DFT results

amorphous In-Ga-O with In:Ga = 2:1, In atom (bonded to 6 O; 3.59 Å from the defect) at interstitial H (charge +1; as a hydroxyl; nearest metals In at 2.6 Å, In at 2.8 Å, In at 2.8 Å, Ga at 3.3 Å and In at 3.6 Å)
functional: LAK on r2SCAN geometries
remark: such values missed their lab check, which had only other elements; a learned potential made the glass
¹¹⁵In NMR quadrupolar coupling parameter C_Q: 154 MHz

amorphous In-Zn oxide (In:Zn = 2:1), In atom (bonded to 5 O and 1 H; to 6 O without the defect; 1.87 Å from the defect) at an O vacancy holding one H (charge +1; as H on metal; the missing O was bonded to 3 In; nearest metals In at 1.7 Å, In at 2.0 Å, In at 3.3 Å, Zn at 3.5 Å and In at 3.6 Å)
functional: HSE06 on r2SCAN geometries
remark: such values missed their lab check, which had only other elements; a learned potential made the glass; includes a lasting rearrangement of the glass
¹¹⁵In NMR quadrupolar coupling parameter C_Q: -72 MHz

amorphous In-Zn-O with In:Zn = 5:1, In atom (bonded to 5 O; 2.64 Å from the defect) at interstitial H (charge +1; as a hydroxyl; nearest metals Zn at 2.4 Å, In at 2.6 Å, Zn at 2.7 Å, In at 2.7 Å and In at 2.8 Å)
functional: LAK on r2SCAN geometries
remark: such values missed their lab check, which had only other elements; a learned potential made the glass
¹¹⁵In NMR quadrupolar coupling parameter C_Q: -209 MHz

amorphous In-Ga-O with In:Ga = 1:1, In atom (bonded to 5 O; 3.61 Å from the defect) at interstitial H (charge -1; as H on metal; nearest metals Ga at 1.7 Å, In at 1.8 Å, Ga at 2.7 Å, In at 3.1 Å and Ga at 3.3 Å)
functional: LAK on r2SCAN geometries
remark: such values missed their lab check, which had only other elements; a learned potential made the glass; usually not the lowest form at this charge; includes a lasting rearrangement of the glass
¹¹⁵In NMR quadrupolar coupling parameter C_Q: -235 MHz

amorphous In-Zn oxide (In:Zn = 1:2), In atom (bonded to 6 O; 2.66 Å from the defect) at interstitial H (charge +1; as a hydroxyl; nearest metals Zn at 2.4 Å, Zn at 2.5 Å, In at 2.7 Å, In at 2.7 Å and Zn at 3.0 Å)
functional: HSE06 on r2SCAN geometries
remark: such values missed their lab check, which had only other elements; a learned potential made the glass
¹¹⁵In NMR quadrupolar coupling parameter C_Q: 242 MHz

amorphous In-Ga-Zn oxide (In:Ga:Zn = 3:2:1), In atom (bonded to 5 O; 2.53 Å from the defect) at interstitial H (charge +1; as a hydroxyl; nearest metals Ga at 2.4 Å, In at 2.5 Å, In at 2.8 Å, In at 2.9 Å and In at 3.0 Å)
functional: DFT (r2SCAN)
remark: such values missed their lab check, which had only other elements; a learned potential made the glass
¹¹⁵In NMR quadrupolar coupling parameter C_Q: -166 MHz
η_Q: 0.84

In₂O₃ in the amorphous phase, In atom (bonded to 4 O at 2.09 to 2.13 Å), pristine, quenched model 6
functional: LAK on r2SCAN geometries
remark: such values missed their lab check, which had only other elements; a learned potential made the glass; the sign means little, as η is near 1
¹¹⁵In NMR quadrupolar coupling parameter C_Q: -274 MHz

amorphous In-Ga-Zn oxide (In:Ga:Zn = 10:1:1), In atom (bonded to 6 O; 2.69 Å from the defect) at interstitial H (charge +1; as a hydroxyl; nearest metals Zn at 2.5 Å, In at 2.7 Å, In at 2.8 Å, In at 2.8 Å and In at 3.4 Å)
functional: DFT (r2SCAN)
remark: such values missed their lab check, which had only other elements; a learned potential made the glass
¹¹⁵In NMR quadrupolar coupling parameter C_Q: -353 MHz
η_Q: 0.70

amorphous phase of In-Ga-Zn-O with 2:1:3 cation stoichiometry, In atom (bonded to 6 O at 2.08 to 2.27 Å), pristine, quenched model 5
functional: LAK on r2SCAN geometries
remark: such values missed their lab check, which had only other elements; a learned potential made the glass
¹¹⁵In NMR quadrupolar coupling parameter C_Q: 197 MHz

amorphous In-Ga oxide (In:Ga = 3:1), In atom (bonded to 5 O; 2.83 Å from the defect) at an O vacancy (charge +2; the missing O was bonded to 3 In; nearest metals In at 2.4 Å, In at 2.6 Å, In at 2.8 Å, In at 2.8 Å and Ga at 2.9 Å)
functional: HSE06 on r2SCAN geometries
remark: such values missed their lab check, which had only other elements; a learned potential made the glass
¹¹⁵In NMR quadrupolar coupling parameter C_Q: 202 MHz

amorphous phase of In-Ga-Zn-O with 4:1:1 cation stoichiometry, In atom (bonded to 5 O; 3.39 Å from the defect) at interstitial H (charge +1; as a hydroxyl; nearest metals Zn at 2.3 Å, Ga at 2.5 Å, In at 2.6 Å, In at 3.4 Å and In at 3.4 Å)
functional: HSE06 on r2SCAN geometries
remark: such values missed their lab check, which had only other elements; a learned potential made the glass; includes a lasting rearrangement of the glass
¹¹⁵In NMR quadrupolar coupling parameter C_Q: 174 MHz

amorphous phase of In-Ga-Zn-O with 4:2:3 cation stoichiometry, In atom (bonded to 5 O; to 6 O without the defect; 2.67 Å from the defect) at an O vacancy (charge +2; the missing O was bonded to 2 In, 1 Ga and 1 Zn; nearest metals In at 2.1 Å, Zn at 2.3 Å, Ga at 2.5 Å, In at 2.7 Å and In at 3.4 Å)
functional: DFT (r2SCAN)
remark: such values missed their lab check, which had only other elements; a learned potential made the glass
¹¹⁵In NMR quadrupolar coupling parameter C_Q: 306 MHz
η_Q: 0.26

amorphous phase of In-Ga-Zn-O with 1:3:6 cation stoichiometry, In atom (bonded to 5 O; 3.40 Å from the defect) at interstitial H (charge +1; as a hydroxyl; nearest metals Zn at 2.3 Å, Ga at 2.5 Å, Ga at 2.6 Å, Zn at 2.7 Å and Ga at 3.1 Å)
functional: DFT (r2SCAN)
remark: such values missed their lab check, which had only other elements; a learned potential made the glass
¹¹⁵In NMR quadrupolar coupling parameter C_Q: 160 MHz
η_Q: 0.70

amorphous In-Zn-O with In:Zn = 1:3, In atom (bonded to 5 O; 3.69 Å from the defect) (the lower in coupling of 2 such) at an O vacancy with one H 3.9 Å away (charge -1; as H on metal; the missing O was bonded to 1 In and 3 Zn; the metals nearest to the vacant site are Zn at 1.5 Å, Zn at 1.7 Å, Zn at 1.8 Å, Zn at 2.6 Å and Zn at 2.9 Å)
functional: LAK on r2SCAN geometries
remark: such values missed their lab check, which had only other elements; a learned potential made the glass; metals trap two of the electrons, and in HSE06 such forms are almost never as stable as charge +1
¹¹⁵In NMR quadrupolar coupling parameter C_Q: -287 MHz

amorphous In-Ga-O with In:Ga = 1:2, In atom (bonded to 6 O; to 5 O without the defect; 2.28 Å from the defect) at an O vacancy holding two H (charge +2; as one H on metal and a hydroxyl; the missing O was bonded to 2 In and 1 Ga; nearest metals Ga at 1.9 Å, In at 2.3 Å, In at 2.4 Å, In at 3.4 Å and Ga at 3.5 Å)
functional: DFT (r2SCAN)
remark: such values missed their lab check, which had only other elements; a learned potential made the glass; includes a lasting rearrangement of the glass
¹¹⁵In NMR quadrupolar coupling parameter C_Q: -281 MHz
η_Q: 0.45

amorphous phase of In-Ga-Zn-O with 5:1:3 cation stoichiometry, In atom (bonded to 6 O; 3.92 Å from the defect) at an O vacancy holding two H (charge 0; as two H on metals; the missing O was bonded to 2 In and 2 Zn; nearest metals In at 2.1 Å, Zn at 2.3 Å, In at 2.4 Å, Zn at 2.6 Å and Zn at 3.7 Å)
functional: DFT (r2SCAN)
remark: such values missed their lab check, which had only other elements; a learned potential made the glass
¹¹⁵In NMR quadrupolar coupling parameter C_Q: 112 MHz
η_Q: 0.15